## In2Ga4Te3S3 (Cm), sheet, 2 layers
vdW-DF-cx results
calculated minimum vertical band gap: 1.124 eV

## Mg6RhAg2 (P-3m1)
WC results
D(E) averaged from about 0.2 eV below to about 0.2 eV above E$_{F}$: 0.381 states/eV per atom

## Li$_{2}$Ga$_{2}$SeTe$_{3}$ (C2)
PBEsol results
transverse sound velocity v$_{t}$ of the polycrystalline aggregate: 1.704 km s⁻¹
θ$_{D}$ from elastic constants: 187.5 K

## Be$_{2}$HgZn$_{3}$Te$_{6}$ (Cm), point defect V$_\text{Zn}^{×}$ (site 3 of 3), relative to the pure elements, supercell of 36 atoms
HSE06 results
remark: doubtful: it includes the strain energy of another functional's geometry
E$_{form}$: 2.99 eV

## Ag$_{2}$In$_{3}$Bi (Fmm2), point defect Bi$_\text{In}^{×}$ (next to 4 Ag, 3 Bi and 8 In), 36-atom simulation cell
HSE12s results
D(E) averaged from about 0.4 eV below to about 0.4 eV above E$_{F}$: 0.366 states/eV per atom

## Ba$_{3}$Hg$_{10}$In (C2/m), point defect In$_\text{Hg}^{×}$ (11-fold site), 28-atom simulation cell
r2SCAN results
average outward displacement of the defect's nearest neighbors: -0.007 Å
maximum change in position of a host atom: 0.095 Å

## MoCo$_{3}$Al$_{2}$ (P4/mmm), (101) surface, 13.1 Å thin film
v2-sregTM results
D(E) averaged from about 0.2 eV below to about 0.2 eV above E$_{F}$: 0.599 states/eV per atom

## Al5InSb6 (P31m)
r2SCAN results
Voigt–Reuss–Hill shear modulus: 30.12 GPa
isotropic Young's modulus in the Voigt–Reuss–Hill (VRH) scheme: 76.13 GPa
energy relative to the composition-weighted average of InSb and AlSb in their P63mc forms: 1.369 meV per atom
Poisson's ratio (Hill): 0.264
empirical Vickers hardness estimate: 4.548 GPa
aggregate compressional wave velocity V$_{P}$: 4.586 km s⁻¹

## Sr$_{3}$B$_{2}$O$_{6}$ (R-3c), point defect Ga$_\text{B}$, 1 out of 8
r2SCAN results
calculated largest eigenvalue gap in the neighborhood of the Fermi level: 4.461 eV
calculated energy gap between occupied and unoccupied states: 4.461 eV

## CaLa5S8 (I-4), Zr substituting for La (site 1 of 2), 1 in 10
r2SCAN results
substitution energy E$_{sub}$: 2.33 eV

## cubic SrTiO3 (Pm-3m), Gd substituting for Ti, 1 in 8
PBEsol results
unit-cell parameter a: 3.945 Å
mean dopant-site bond length (CN = 6): 2.096 Å
relative change in volume per atom: 4.226 %

## BaGa$_{2}$Ge$_{2}$ (Cmcm), point defect Ge$_\text{i}^{×}$, relative to the pure elements, supercell of 30 atoms
WC results
remark: doubtful: it includes the strain energy of another functional's geometry
E$_{form}$: 1.49 eV

## TiTa$_{2}$W$_{3}$ (P4/mmm), point defect Hf$_\text{Ta}$, 1 out of 8
optB86b-vdW results
remark: doubtful: it includes the strain energy of another functional's geometry
substitution energy E$_{sub}$: 0.62 eV

## CaB$_{2}$C$_{2}$ (I4/mcm), (100) surface, 8.0 Å thin film
HSE12 results
calculated band-gap energy: 2.57 eV

## Mg$_{2}$Zn$_{5}$S$_{6}$Se (R3m)
HSE06 results
calculated largest eigenvalue gap in the neighborhood of the Fermi level: 2.930 eV
calculated energy gap between occupied and unoccupied states: 2.930 eV

## BaCa2Au2 (Cmc21), (010) surface, 14.6 Å film
r2SCAN results
remark: doubtful
D(E) averaged from about 0.2 eV below to about 0.2 eV above E$_{F}$: 0.727 states/eV per atom

## WMo$_{2}$O$_{8}$ (P-3m1), 2D sheet, 1L
r2SCAN+rVV10 results
mean distance to the closest neighbouring atom: 1.788 Å
z$_{max}$ − z$_{min}$ of the atomic positions: 6.982 Å
unit-cell parameter a: 5.685 Å

## BaAu$_{2}$InSn (P4/nmm), (110) surface, 7.3 Å thin film
r2SCAN+SOC results
D(E) averaged from about 0.2 eV below to about 0.2 eV above E$_{F}$: 0.593 states/eV per atom

## K$_{2}$S$_{2}$O$_{5}$ (P2$_{1}$/m), (010) surface, 9.2 Å thin film
HSE06 results
mean distance to the closest neighbouring atom: 1.746 Å
slab thickness between the outermost nuclei: 8.547 Å
shortest interatomic distance d$_{min}$: 1.456 Å

## YFe4P12 (Im-3), Se substituting for P, 8.33% Se
BEEF-vdW results
remark: doubtful: the average over energy may be far from the value at the Fermi level itself, and can even change the other way
D(E) averaged from about 0.4 eV below to about 0.4 eV above E$_{F}$: 0.143 states/eV per atom

## Cu2HfAs2 (P-3m1), neutral Li interstitial, 30-atom cell, from the pure elements
PBEsol results
E$_{form}$: -0.46 eV

## Cd$_{3}$ZnS$_{3}$Te (P3m1), point defect Ga$_\text{Zn}$, 1 out of 4
r2SCAN results
unit-cell parameter a: 4.214 Å
c: 13.73 Å
mean dopant-site bond length (CN = 4): 2.557 Å
relative change in volume per atom: 1.081 %

## SrGaTaO$_{5}$ (C2/c), (010) surface, 9.2 Å thin film
HSE06 results
ionization potential (IP): 6.52 eV

## PtAu$_{3}$ (Pmm2), point defect C$_\text{i}^{×}$, 32-atom simulation cell, Pt-rich chemical potentials
r2SCAN results
E$_{form}$: 2.56 eV